Compound & Space group & System & Theory & Remark & Result \\
\hline
p(2×2) asymmetric-dimer model of clean Si(100) & - & one impact of a neutral 25 eV Cl atom, incident at 90° to the surface plane, undeflected path 1.79 and 0.84 Å from Si atoms at the top and 1.4 Å below it, respectively, target temperature 0 K, depth increasing inward from the highest host atom & r2SCAN molecular dynamics & one trajectory, not a mean & projectile nearest-neighbour distance after 32.5 fs 1.60 Å; projectile nearest-neighbour distance after 33.5 fs 1.60 Å; projectile nearest-neighbour distance after 62.6 fs 2.08 Å; projectile nearest-neighbour distance after 143.9 fs 2.51 Å; projectile nearest-neighbour distance after 282.7 fs 2.28 Å; projectile nearest-neighbour distance after 378.7 fs 2.26 Å \\
amorphous Ga-Zn oxide (Ga:Zn = 1:2) & - & O atom (neighbours Ga at 1.84 Å (which has 4 O), Zn at 1.91 Å (4 O), Ga at 1.94 Å (5 O)), defect-free, quenched sample 4 & LAK ΔSCF on r2SCAN geometries & not checked against measurements; a learned potential made the glass & O 1s core-level binding energy shift relative to the O average in the defect-free film -0.12 eV \\
alpha-aluminum(III) oxide & R-3c & La-Zr pair (LaAl–ZrAl), charge +2, spin 1/2, about C1 symmetry, nucleus: O with 4 Al at 1.88 to 2.24 Å and 1 O at 2.09 Å, with the most spin & PBEsol on HSE06 geometries & - & isotropic part of the ¹⁷O hyperfine tensor -33.4 MHz; anisotropic part b of the ¹⁷O hyperfine interaction (A∥ = a_iso + 2b) -63.9 MHz; ¹⁷O nuclear quadrupole coupling e²Qq/h -5.51 MHz; net unpaired spin inside the atomic Voronoi polyhedron 0.397 electrons \\
cubic gallium(III) antimonide & - & Zn-vacancy pair (ZnGa–VSb), lowest-energy structure taken separately for each charge & hybrid DFT (HSE06) & not checked against measurements & relaxation volume of the defect with charge 0 -14.7 Å³; minimum dE_f/dε over defect orientations for biaxial tensile strain in the (001) plane, charge state 0 24 meV/%; maximum dE_f/dε over defect orientations for biaxial tensile strain in the (001) plane, charge state 0 122 meV/%; strain derivative of the defect formation energy for uniaxial stress along [110] (tensile strain positive), charge state 0, minimum over defect orientations 3 meV/%; dE_f/dε for uniaxial stress ∥ [110] (ε > 0 in tension, q = 0, max. over orientations) 115 meV/% \\
zinc-blende gallium monoarsenide & - & C-Sn pair (CAs–SnGa), charge 0, atom: Sn with 1 C at 2.21 Å and 3 As at 2.64 Å, part of the defect & r2SCAN ΔSCF & such values missed their lab check, which had only other elements; one k-point can split like atoms by about 0.3 eV & Sn 3d core-level binding energy shift relative to substitutional Sn on the Ga site in charge state +1 -0.28 eV; initial-state term of ΔEB(Sn 3d) (reference: Sn on the Ga site, defect charge +1) -0.33 eV; final-state screening term in ΔEB(Sn 3d) relative to Sn_Ga(q = +1) 0.05 eV \\
the reaction HCHO* → HCO* + H* on Ru(0001) precovered with 11.8 F per nm² & - & 1.02 nm² cell & optB88-vdW//rev-vdW-DF2 & not checked against measurements & reaction energy relative to isolated adsorbed species, without coadsorbate interactions 1.03 eV \\
tetragonal zirconium(IV) silicate & I41/amd & N-P pair (NO–PSi), charge +1, spin 1/2, about Cs symmetry, nucleus: Si with 4 O at 1.62 to 1.63 Å, 3.55 Å from the atom with the most spin, mean of 2 alike & r2SCAN on HSE06 geometries & the isotropic part lacks core polarization & isotropic hyperfine constant a(²⁹Si) 1.01 MHz; anisotropic part b of the silicon-29 hyperfine interaction (where A∥ = a + 2b) -0.33 MHz \\
isolated Ga adatom on Fe(100) & - & - & RPBE & the same calculation in r2SCAN+rVV10 missed its lab check on metal adatoms & ΔE_ads from the free atom (negative = exothermic) -2.971 eV \\